Within DFT (PBEsol), V_Ta-mediated Ru_Ta diffusion in body-centered cubic elemental tantalum (path: the lowest for long-range travel) (remark: this method missed its lab check) is found to have an Em(ΔV/V0 = -1.5%, hydrostatic strain) of 1.895 eV, an Em(ΔV/V0 = +1.5%, hydrostatic strain) of 1.831 eV, a migration energy at -2% biaxial strain in the (110) plane for the most favorable orientation of 1.835 eV, a migration energy at +2% biaxial strain in the (110) plane for the most favorable orientation of 1.751 eV, an activation energy for migration in the most favorable orientation, uniaxially stressed along [100] to -1% strain of 1.865 eV and an activation energy for migration in the most favorable orientation, uniaxially stressed along [100] to +1% strain of 1.854 eV.

monoclinic Bi2Pd2Sr (space group P2_1/m) (r2SCAN structure, axes b < a < c) was studied in LAK + Boltzmann transport with a constant relaxation time (remark: the same calculation in r2SCAN missed its lab check on Hall coefficients for a constant mean free path; without dispersion, so weakly bound layers or chains may lie too far apart; a component's sign depends on the scattering that is assumed; so anisotropic that a polycrystal's value can lie far from the mean), where its directional mean of the ordinary Hall coefficient for ωcτ ≪ 1 at 295 K (RH < 0 for electrons) equals 3.71 ×10⁻¹⁰ m³/C.

The reaction Ta(NtBu)(NMe2)3 → Ta(NtBu)(NMe2)2* + NMe2* (Ta(NtBu)(NMe2)3 = (tert-butylimido)tris(dimethylamido)tantalum) at a full inhibitor layer of (dimethylamino)trimethylsilane (bound by SiMe3(NMe2) → SiC5H14N* + ½ H2; 1.9 per nm²), less one molecule per cell, on bare Ru(0001) (1.57 nm² cell, gas at 10 Pa) was studied in transition-state theory on optB88-vdW//r²SCAN+rVV10 (remark: not checked against measurements; an unconfirmed saddle; with estimated vibrations), where its Arrhenius Ea of the reaction from the adsorbed state at 250 °C equals 0.24 eV, its log10 of the surface reaction rate constant relative to the adsorbed state, k in s⁻¹, T = 250 °C equals 10.8, its lg(k_rev/s⁻¹), T = 250 °C equals 11.8 and its log10 of the forward turnover frequency in s⁻¹ at 250 °C, neglecting the reverse reaction equals 4.1.

Within r2SCAN meta-GGA, interstitial oxygen complexed with the hydrogen interstitial (O_i–H_i) in m-hafnium dioxide (charge +1, on the O site with 3 Hf at 2.04 to 2.14 Å) (remark: such values missed their lab check) is found to have a defect-induced change in the 1s binding energy of one oxygen atom 0.8 Å from the center of the defect (initial-state model, relative to the perfect crystal) of 1.69 eV, a defect-induced change in the 1s binding energy of one oxygen atom 1.7 Å from the center of the defect (initial-state model, relative to the perfect crystal) of 2.13 eV, a defect-induced change in the 1s binding energy of one oxygen atom 2.2 Å from the center of the defect (initial-state model, relative to the perfect crystal) of 0.20 eV, a defect-induced change in the 1s binding energy of one oxygen atom 2.7 Å from the center of the defect (initial-state model, relative to the perfect crystal) of 2.80 eV, a defect-induced change in the 1s binding energy of one oxygen atom 2.8 Å from the center of the defect (initial-state model, relative to the perfect crystal) of 0.35 eV and a defect-induced change in the 1s binding energy of one oxygen atom 3.1 Å from the center of the defect (initial-state model, relative to the perfect crystal) of 0.24 eV.

Within ωB97M-V//r²SCAN+rVV10, the reaction PH3(g) + H* → PH2* + H2(g) (exchange with a surface group; the two bonds swap partners) at a surface Ge atom next to Ge on Si(001)-(2×1)-H surface (2.36 nm² cell) (remark: not checked against measurements) is found to have a surface reaction barrier from the adsorbed reactant, E_act of 2.60 eV, an ETS relative to separated reactants of 2.32 eV, an activation energy of the reverse reaction starting from the adsorbed products of 2.61 eV and an energetic span of the reaction path, desorption included (largest rise from any state to a later one) of 2.60 eV.

Within ωB97M-V/SMD//B3LYP-D4 with no outer waters, aqueous-phase [Co(C6H4NO2)(H2O)4]+ (octahedral, quartet, ligand bound by 1 carboxyl O and 1 ring N; ligand, in any protonation state: picolinate) is found to have a HOMO eigenvalue of -9.751 eV, a LUMO energy (may be a diffuse state) of 0.282 eV, an implicit-solvent free energy of solvation of -411.4 kJ/mol and a dipole moment in the center-of-mass frame of 19.97 D.

Within r²SCAN+rVV10, a surface In atom (bonded to 4 O, and to N of the adsorbate; 1.1 Å below the adsorbate-free surface's top heavy atom) beside intact adsorbed Hf(NMe2)4 on bare amorphous InGaZnO4 (coverage 0.86 per nm²) (remark: one small patch, and a learned potential made the glass; partly dissociated, with a bond stretched by over 18%) is found to have a smallest bond length d(In–O) of 2.00 angstrom, a d_max(In–O) of 2.32 angstrom and an In–N(ads) bond length of 2.20 angstrom.

Within B3LYP-D4/C-PCM, the first transition state in the aqueous cleavage of the Si-H bond of Si(GeH3)3-H (a cluster model of SiGe) by water (3 further explicit waters, in pure water, associative path; at this point: Si-O forms and 2 H transfers) is found to have a Si–H distance to the leaving group of 1.492 angstrom, an unsigned wavenumber of the imaginary mode of 441 cm⁻¹, a d(Si–O) of the forming bond of 1.868 angstrom and an angle between the incoming and leaving groups at the reaction center of 91 °.